Compound  Space group  Case  Theory  Remark  Result
trigonal Se  -  substitutional molybdenum atom, 1.85% Mo doping  r²SCAN  -  net μ_spin per cell 2 μB; maximum local spin moment 1.543 μB
KNa2BO3  Pmmn  Ag substituting for Na, 1 in 8  LDA  doubtful: it includes the strain energy of another functional's geometry  energy of substitution 3.07 eV
SnGeSi  Imma, no. 74  (010) slab, 4.2-Å-thick slab passivated with hydrogen  HSE06  -  ionization potential 4.49 eV
CoNi2Te2  Ibam, no. 72  -  PBEsol+DMFT  -  maximum dynamically screened moment of a d shell in the paramagnetic state 0.148 μB; instantaneous d-shell moment (maximum over sites) 1.396 μB; quasiparticle mass renormalisation 1.497
AgPdZnSi2  C2, no. 5  -  GGA-PBEsol  -  θD^el 308.4 K
Cd2ZnS2Se  R3, no. 146  neutral vacant sulfur site (next to 2 Cd and 2 Zn), 48-site supercell, all Δμ = 0 relative to the elemental phases  LDA  -  E_form 2.89 eV
orthorhombic perovskite CaZrO3  -  cadmium dopant on a zirconium site, 1 in every 8 substituted  HSE06  -  theoretical largest gap near EF 3.816 eV; theoretical HOMO-LUMO gap 0.777 eV; net μ_spin per cell 2 μB; maximum local spin moment 0.283 μB
LiLuS2  R-3m  -  HSE06  -  volume per atom 19.5 A^3/atom
Hf5Ru6Sn  Immm, no. 71  (001) slab, slab thickness = 13.6 Å  r2SCAN+SOC  -  density of states within about 0.2 eV of the Fermi energy 0.489 states/eV per atom
Mn3V9Si4  Pm-3m  -  MACE-MPA-0 (machine-learned potential)  -  K0 184 GPa
Ni3C  P6_322, no. 182  -  r²SCAN  -  lattice constant a 4.538 Å; unit-cell parameter c 4.285 Å
TaRhCu4  F-43m, no. 216  platinum dopant on a rhodium site, 1 in every 4 substituted  r2SCAN+rVV10  -  energy of substitution -0.36 eV
CaPtPdIn  F-43m, no. 216  -  MACE-MPA-0 (machine-learned potential)  -  GH 16.43 GPa; Hill Young's modulus EH 46.48 GPa; single-crystal elastic constant C11 98.46 GPa; single-crystal elastic constant C12 86.24 GPa; single-crystal elastic constant C44 31.05 GPa; Poisson's ratio (Hill) 0.414
Sr2SnSb2  P4/mbm, no. 127  (100) slab, slab thickness = 8.2 Å  HSE06  -  density of states within about 0.2 eV of the Fermi energy 0.459 states/eV per atom
Ni3Ge  I4/mmm, no. 139  -  HSE06  -  theoretical energy band gap 0.00 eV
ordered In0.5Ga0.5As0.25Sb0.75  Pm, no. 6  -  PBE0  -  theoretical largest gap near EF 0.474 eV; theoretical HOMO-LUMO gap 0.474 eV
Y4C2Te  R-3m, no. 166  (11-20) slab, slab thickness = 9.2 Å  r²SCAN  -  surface energy σ 1.11 J/m²
Cu2Al3  P-3m1, no. 164  indium dopant on an aluminum site (6-fold site), 1 in every 18 substituted  GGA-PBEsol  -  density of states within about 0.4 eV of the Fermi energy 0.270 states/eV per atom
Sc2W2C3  C2/m, no. 12  (001) slab, slab thickness = 10.3 Å  GGA-PBEsol  -  work function 4.37 eV
Ba2Ca3Ag2  C2/m, no. 12  (110) slab, slab thickness = 8.4 Å  HSE03  -  density of states within about 0.2 eV of the Fermi energy 0.885 states/eV per atom
BaIrRhB2  I-4m2, no. 119  neutral iridium self-interstitial, 25-atom host supercell  GGA-PBEsol  -  density of states within about 0.4 eV of the Fermi energy 0.278 states/eV per atom
Sr2Au3Zn4Al  C222, no. 21  silver dopant on a gold site (5-fold site), 1 in every 9 substituted  GGA-PBEsol  -  lattice constant a 5.974 Å; b-axis lattice constant 6.017 Å; unit-cell parameter c 11.34 Å; doped-site bond distance d_avg, averaged over the 5 nearest neighbours 2.618 Å; ΔV_atom/V_atom 0.119 %
La2Au  Pnma, no. 62  (001) slab, slab thickness = 9.4 Å  GGA-PBEsol  -  density of states within about 0.2 eV of the Fermi energy 1.282 states/eV per atom
IrCuZnGa  I-4m2, no. 119  (100) slab, slab thickness = 3.8 Å  vdW-DF-C09  -  density of states within about 0.2 eV of the Fermi energy 0.389 states/eV per atom
ordered K0.5Na0.5LiS  P4mm, no. 99  neutral vacant lithium site, 24-atom host supercell  WC  -  net μ_spin per cell 0.999 μB; maximum local spin moment 0.139 μB
Nb5W4Al  P4/mmm, no. 123  -  HSE06  -  theoretical energy band gap 0.00 eV
ordered K0.5Li0.5CuCl2  I222, no. 23  (100) slab, slab thickness = 12.7 Å  HSE06  -  theoretical energy band gap 4.05 eV
A15 Ti3Au  -  -  HSE06  -  density of states within about 0.4 eV of the Fermi energy 0.661 states/eV per atom
TiNb3C2P2  P3m1  -  MACE-MPA-0 (machine-learned potential)  -  volume per atom 13.4 A^3/atom
Ba2MgAu4Ge3  C222, no. 21  arsenic dopant on a germanium site (5-fold site), 1 in every 9 substituted  r²SCAN  -  density of states within about 0.4 eV of the Fermi energy 0.386 states/eV per atom
ordered Ta0.5Nb0.5N  P3m1, no. 156  titanium dopant on a niobium site (site 4 of 4), 8.33% Ti doping  HISS  -  density of states within about 0.4 eV of the Fermi energy 0.148 states/eV per atom
Sc5S2  C2/c  -  r²SCAN  -  shortest interatomic distance 2.574 Å